{"formula": "the reaction AlHCl2* → AlCl2* + H* on Cu(111)", "xc": "optB88-vdW//rev-vdW-DF2", "remark": "the same calculation in rev-vdW-DF2 missed its lab check", "activation energy from the adsorbed reactant [eV]": 0.06, "ETS − E(gas-phase reactant) [eV]": -1.35}
{"formula": "amorphous SiO2 with 4.1 OH per nm²", "case": "trichloro(propyl)silane adsorbed, 1.45 nm² cell", "xc": "transition-state theory on ωB97M-V//r2SCAN+rVV10", "remark": "not checked against measurements; one patch of a glass that a learned potential made; the slab has a lower form", "Arrhenius activation energy for molecular desorption (250 °C) [eV]": 0.77, "log10 of the molecular desorption rate constant in s⁻¹ at 150 °C": 8.5, "log10 of the molecular desorption rate constant in s⁻¹ at 250 °C": 10.3, "log10 of the molecular desorption rate constant in s⁻¹ at 350 °C": 11.4, "log10 of the molecular desorption rate constant in s⁻¹ at 450 °C": 12.3}
{"formula": "aqueous-phase complexation of [SiF5(H2O)]⁻ with F⁻ yielding [SiF6]²⁻ and H2O", "xc": "ωB97M-V/C-PCM//B3LYP-D4 with no outer waters", "remark": "the same calculation in ωB97M-V/SMD missed its lab check", "log₁₀ K_bind (25 °C)": 15.2}
{"formula": "loss of the cyclic CH2CH2CHCHCH2CHCHCH ligand from adsorbed Rh(cyclo-CH2CH2CHCHCH2CHCHCH) to the Rh(111) surface, leaving Rh*", "xc": "harmonic transition-state theory on r2SCAN+rVV10//rev-vdW-DF2", "remark": "the same calculation in rev-vdW-DF2 missed its lab check on barriers; a much lower path may exist; DFT didn't follow the whole path; the slab's lower magnetic state isn't used", "log10(kf/s⁻¹) at 200 °C": 2.8, "log10(kf/s⁻¹) at 300 °C": 4.4, "log10(kf/s⁻¹) at 400 °C": 5.5, "log10 of the reverse rate constant in s⁻¹ at 300 °C, per site at unit coverages": 4.3}
{"formula": "zinc-blende AlAs", "sg": "F-43m", "case": "Cu on Al's site, charge -2", "xc": "r2SCAN", "onsite force constant Φii of the copper atom along any direction [eV/Å²]": 5.4}
{"formula": "In-doped monoclinic HfO2 (P21/c) with In on 6.25% of cation sites and charge-compensating vacancies on 1.56% of O sites", "case": "stress-free, Hf30In2O63 SQS supercell, one configuration", "xc": "HSE06", "remark": "not checked against measurements", "min(apc, bpc, cpc) [Å]": 5.138, "length of the middle pseudocubic axis [Å]": 5.174, "largest of the three pseudocubic cell lengths [Å]": 5.311}
{"formula": "Zr9Pt11", "sg": "I4/m", "case": "r2SCAN lattice parameters and atomic positions", "xc": "HSE06 + Boltzmann transport with a constant relaxation time", "remark": "the same calculation in r2SCAN missed its lab check on Hall coefficients for a constant mean free path; the mean Hall coefficient's sign depends on the scattering that is assumed", "ordinary RH at 295 K (H ∥ a, low-field limit, negative if electron-like) [×10⁻¹⁰ m³/C]": -2.56, "ordinary Hall resistivity per unit field ρH/B at 295 K for weak B along c (negative for electron-like conduction) [×10⁻¹⁰ m³/C]": 8.98, "directional mean of the ordinary Hall coefficient for ωcτ ≪ 1 at 295 K (RH < 0 for electrons) [×10⁻¹⁰ m³/C]": 1.28}
{"formula": "the aqueous cleavage of the Si-O bond of Si(OSiH3)2(OH)-OSiH3 (a cluster model of SiO2) by HF2⁻", "case": "3 further explicit waters, etchant at 1 mol/L, associative path", "xc": "r2SCAN-D4/SMD//B3LYP-D4", "remark": "this method missed its lab check", "overall free-energy barrier ΔG‡ (25 °C, largest climb from the reactants or any earlier minimum) [kJ mol⁻¹]": 40.4, "log10 of the Eyring rate constant per bond (s⁻¹) at 25 °C and 1 M etchant": 5.7}
{"formula": "reaction Mo((CH3)3CN)(N(CH3)2)* → Mo(N(CH3)2)* + (CH3)3CN* on Mo/N-terminated β-Mo2N(001)", "xc": "harmonic transition-state theory on r2SCAN+rVV10//rev-vdW-DF2", "remark": "the same calculation in rev-vdW-DF2 missed its lab check on barriers; a much lower path may exist; an earlier saddle may be higher", "log10 of the reverse rate constant in s⁻¹ at 300 °C, per site at unit coverages": 8.5}
{"formula": "corundum (Al2O3)", "case": "point defect Ir_i, overall spin moment 0 μB when the defect charge is +1, 1 μB when it is 0", "xc": "HSE06", "remark": "one charge is never the lowest (negative U); such values missed their lab check", "PL FWHM (0 K, hole capture, initial charge 0) [eV]": 0.65}
{"formula": "SiO2 on pseudomorphic Si0.75Ge0.25(001) with the in-plane lattice constant of Si", "case": "Si dangling bond (backed by two Si and one Ge, a centre of the Pb family) near the interface, 0.9 Å into the Si0.75Ge0.25 from interface 1, total charge 0, reaction: Si• + NH3 → Si-NH2 + H", "xc": "RPBE + transition-state theory with a kT/h prefactor", "remark": "one path at one site in one model; the bonds that change differ from those named; the released atom ends up bonded, not free; may include a change elsewhere in the stack; the products have a lower arrangement; not checked against measurements", "log10 of the ZPE-corrected reverse rate constant in s⁻¹ at 125 °C": 8.9, "log10 of the ZPE-corrected reverse rate constant in s⁻¹ at 400 °C": 10.8}
{"formula": "Si0.5Ge0.5(100)-(2×1), with one H on each dimer atom, after adsorbing 2.4 HCl per nm²", "case": "reaction HCl(g) → HCl(surface, split or whole), 1.23 nm² cell", "xc": "HSE06//r2SCAN+rVV10", "remark": "r2SCAN+rVV10 missed its lab check on metals; a rebuilt layer, which a real surface needn't reach; one random arrangement of the alloy", "average reaction energy from zero to this coverage [eV]": -0.66, "interval-averaged reaction energy (coverage from 1.6/nm² to the current coverage) [eV]": -0.61}
{"formula": "Al vacancy on Al-terminated D023 Al3Zr(101)", "case": "ideal bulk truncation, energetically most favorable termination", "xc": "RPBE", "remark": "the same calculation in r2SCAN missed its lab check on pure metals' adatoms", "migration energy along [010] [eV]": 0.56, "Q∥ (E_f + Em) for diffusion parallel to [010], stoichiometric crystal at 300 °C [eV]": 0.90}
{"formula": "the aqueous cleavage of the B-N bond of B(OH)2-NHBH2 (a cluster model of boron nitride) by HF", "case": "3 further explicit waters, etchant at 1 mol/L, associative path", "xc": "ωB97M-V/C-PCM//B3LYP-D4", "remark": "this method missed its lab check", "overall free-energy barrier ΔG‡ (25 °C, largest climb from the reactants or any earlier minimum) [kJ mol⁻¹]": 71.8, "log10 of the Eyring rate constant per bond (s⁻¹) at 25 °C and 1 M etchant": 0.2}
{"formula": "O_i in amorphous InGaZnO4 generated with a cooling rate of 270 K/ps", "case": "site of a peroxide dumbbell at defect charge 0, one O lying 1.95 Å from Ga and 2.02 Å from Zn, its partner 1.95 Å from Zn and 2.15 Å from In", "xc": "HSE06 (relaxed in HSE06)", "remark": "a learned potential made the glass; not checked against measurements, and a related check on crystals missed; one site in one model", "charge-state transition level (0/-) under the CBM [eV]": 0.64, "charge-state transition level (-/2-) under the CBM [eV]": 1.40, "charge-state transition level (0/2-) referenced to the VBM [eV]": 1.56, "acceptor ionization energy (0/-) [eV]": 1.94, "charge-state transition level (-/2-) referenced to the VBM [eV]": 1.18}
{"formula": "the (21-34) twin boundary in hcp Zr", "xc": "PBEsol + Landauer transport", "remark": "the same calculation in r2SCAN missed its lab check; may depend on the cell's size", "RA product [fΩ m²]": 2.64, "average electron reflection coefficient [%]": 59.9, "area-normalized Landauer conductance [×10¹⁵ S/m²]": 0.2271}
{"formula": "near-interface V_O, monoclinic HfO2(001) on amorphous SiO2", "case": "distance from interface 1 into m-HfO2: 3.4 Å, site bonded to 3 hafnium atoms", "xc": "TASK", "remark": "one site in one model; the defect moves or rebonds away from this site; the same calculation in HSE06 missed its lab check", "CTL (+2/0) relative to the m-HfO2 VBM [eV]": 4.13}
{"formula": "dissociation step *CH3OH → *CH3 + *OH on F/Ir(111) with 13.6 F atoms per nm² already on the surface", "case": "A = 1.03 nm²", "xc": "rev-vdW-DF2", "remark": "not checked against measurements", "energy of reaction with all species adsorbed separately [eV]": 0.55}
{"formula": "β-Si3N4", "case": "point defect Bi_Si, total spin moment of 1 μB in the 0 charge state and 0 μB in the -1 charge state, with a metastable structure in the 0 charge state", "xc": "HSE06", "remark": "it has rearranged away from the named sites; one charge is never the lowest (negative U); such barriers missed their lab check, and real ones can be far lower", "height of the crossing point above the initial-state minimum in the configuration coordinate diagram, electron capture at q = 0 [eV]": 2.38, "Marcus barrier for valence-band hole capture by the -1 charge state [eV]": 0.18}
{"formula": "isolated Se adatom on an unsupported GaSe monolayer", "xc": "rev-vdW-DF2", "remark": "such values missed their lab check", "charge-state transition level (2+/+) referenced to the VBM [eV]": -0.72, "charge-state transition level (2+/+) under the CBM [eV]": 2.58, "(+2/+1) charge transition level relative to the vacuum level [eV]": -6.74}
{"formula": "the gas-phase dissociative electron attachment e⁻ + RuCl(OH) → Ru(OH)⁻ + Cl", "xc": "ωB97M-V//ωB97X-D3(BJ)", "remark": "not checked against measurements; a ground state's spin is unsure", "thermochemical onset at 0 K [eV]": 3.28}
{"formula": "unsupported 8-cation-layer Hf0.5Zr0.5O2 (110) slab cleaved from the monoclinic P21/c phase", "case": "clean (1×2) slab, Hf planes alternating with Zr planes", "xc": "r2SCAN+rVV10", "remark": "not checked against measurements", "eff. coordination no., cation layer 1 from the higher-vacuum-level side": 5.3, "eff. coordination no., cation layer 2 from the higher-vacuum-level side": 6.5, "eff. coordination no., cation layer 3 from the higher-vacuum-level side": 6.7, "eff. coordination no., cation layer 4 from the higher-vacuum-level side": 6.7, "eff. coordination no., cation layer 5 from the higher-vacuum-level side": 6.7, "eff. coordination no., cation layer 6 from the higher-vacuum-level side": 6.7}
{"formula": "Ru(C6H6)(chd) adsorbed on Ru(10-11)", "case": "chd: 1,3-cyclohexadiene", "xc": "rev-vdW-DF2", "vibrational zero-point energy change accompanying adsorption [eV]": -0.06, "sum of net atomic Bader charges over the adsorbate [e]": -0.10, "ΔΦ_ads at an area of 1.59 nm² per adsorbate [eV]": -1.15, "wavenumber of the stiffest harmonic adsorbate mode [cm^-1]": 3078}
{"formula": "O vacancy near the SiO2/Si(001) interface (model 2)", "case": "d = 2.5 Å from interface 1 into a-SiO2, local coordination 2 × Si", "xc": "HSE06", "remark": "one site in one model", "total spin moment in charge state +2 [μB]": 0.00, "shortest distance between Si atoms on opposite sides of the vacancy, charge state +2 [Å]": 5.30}
{"formula": "gaseous GaMe2(NMe2)⁺", "case": "doublet, cation of: (dimethylamido)dimethylgallium", "xc": "ωB97X-D3(BJ)", "central atom–ligand distance d(Ga–C) [Å]": 1.931, "r(Ga-N) [Å]": 2.050, "C–Ga–C valence angle [degrees]": 144, "angle between the Ga–C and Ga–N bonds [degrees]": 108}
{"formula": "OH⁻-mediated Ge–Si bond scission in the SiGe model cluster Ge(GeH3)(SiH3)(OH)-SiH3 in water", "case": "extra explicit waters: 3, etchant: 1 M, mechanism: associative", "xc": "ωB97M-V/C-PCM//B3LYP-D4", "remark": "this method missed its lab check", "complexation free energy at 25 °C (reactant complex minus separated reactants) [kJ mol⁻¹]": 9.9, "activation free energy ΔG‡ from the isolated reactants to TS1 at 25 °C (H transfer with formation of the Ge-O bond) [kJ mol⁻¹]": 29.7, "Gibbs free energy of the first intermediate (adduct) relative to the separated reactants at 25 °C [kJ mol⁻¹]": 26.6, "G_rel of intermediate 2 after bond scission and attachment of a new group to the center (25 °C, reference: separated reactants) [kJ mol⁻¹]": 70.3, "Gibbs energy ΔG of transition state 3 (hydrogen transfer step) with respect to infinitely separated reactants at 25 °C [kJ mol⁻¹]": 86.1, "Gibbs energy ΔG of the post-reactive complex relative to the reactants at infinite separation (25 °C) [kJ mol⁻¹]": 2.6}
{"formula": "amorphous In-Ga-Zn oxide (In:Ga:Zn = 2:1:1)", "case": "O atom (bonded to 3 In at 2.06 to 2.11 Å), defect-free, quenched sample 7", "xc": "LAK on r2SCAN geometries", "remark": "such values missed their lab check; a learned potential made the glass", "C_Q (e²qQ/h) of ¹⁷O [MHz]": 5.19}
{"formula": "substitutional B at a site 0.7 Å below the Mo(111) surface", "xc": "rev-vdW-DF2", "remark": "this method missed its lab check on pure metals", "reaction energy of B-for-Mo substitution by BH3 gas, with 3/2 H2(g) and solid Mo as by-products [eV]": -0.58, "E_seg (vs. equivalent site 5.2 Å deep, negative when this site is preferred) [eV]": -1.68}
{"formula": "amorphous In-Ga-Zn-O (In:Ga:Zn = 3:1:1)", "case": "O atom (bonded to 1 In, 1 Ga and 1 Zn; 3.54 Å from the defect) at an O vacancy holding one H (charge +1; as H on metal; the missing O was bonded to 2 In and 2 Zn; nearest metals Zn at 1.8 Å, In at 2.2 Å, Zn at 2.6 Å, In at 3.1 Å and Ga at 3.1 Å)", "xc": "HSE06 on r2SCAN geometries", "remark": "such values missed their lab check; a learned potential made the glass", "C_Q (e²qQ/h) of ¹⁷O [MHz]": -2.89}
{"formula": "pair of neutral Ni and Te atoms in vacuum", "case": "head-on impact, CM-frame energies, lowest electronic state obtained", "xc": "scalar-relativistic r2SCAN", "remark": "not checked against measurements", "distance of closest approach r0 at E = 1000 eV [Å]": 0.625, "distance of closest approach r0 at E = 3000 eV [Å]": 0.4514}
{"formula": "OH-terminated amorphous TiO2 (4.1 OH nm⁻²)", "case": "inhibitor layer of (dimethylamino)trimethylsilane (bound by SiMe3(NMe2) + H* → SiC3H9* + C2H7N), supercell area of 1.46 nm²", "xc": "r2SCAN+rVV10", "remark": "this method missed its lab check on layers' densities and losses; one patch of a glass that a learned potential made", "differential reaction energy per molecule between coverages of 0 and 0.7 nm⁻² [eV]": -1.23, "differential reaction energy per molecule between coverages of 0.7 and 1.4 nm⁻² [eV]": -0.96, "differential reaction energy per molecule between coverages of 1.4 and 2 nm⁻² [eV]": -1.07, "differential reaction energy per molecule between coverages of 2 and 2.7 nm⁻² [eV]": -0.75, "differential reaction energy per molecule between coverages of 2.7 and 3.4 nm⁻² [eV]": -0.99}
{"formula": "amorphous Ga2O3", "case": "O atom (bonded to 3 Ga; 2.97 Å from the defect) at interstitial H (charge +1; as a hydroxyl; nearest metals Ga at 2.3 Å, Ga at 2.4 Å, Ga at 2.4 Å, Ga at 2.8 Å and Ga at 3.0 Å)", "xc": "HSE06 on r2SCAN geometries", "remark": "such values missed their lab check; a learned potential made the glass", "C_Q (e²qQ/h) of ¹⁷O [MHz]": 6.43}